Computed values

According to r2SCAN+rVV10, a single Zn adatom on Au(100) has a distance to the nearest Au atom (at its lowest site) of 2.52 Å, a height above the clean surface's outermost atom (at its lowest site) of 1.26 Å, a Bader charge (at its lowest site) of 0.52 e and a magnitude of its Hirshfeld spin moment (at its lowest site) of 0.00 μB.